Simulation summary

| Crystal | System | Method | Remark | Defect charge q for the Fermi level at that of the electrode [e] | Number of electrons transferred from the defect to the electrode (Bader) | Charge state of the La atom by Bader charge partitioning [e] | d(La–O), shortest bond of the La atom [Å] |
|---|---|---|---|---|---|---|---|
| La on Hf's site in a stack of monoclinic HfO2(010) between TiN(001) electrodes with 3.7 more O per nm² | 5.9 Å from the electrode's outer plane at interface 1, in the monoclinic HfO2, at a site bonded to 7 O, 9.4×10¹³ per cm² | r²SCAN | one site in one model | -1 | -0.40 | 2.13 | 2.210 |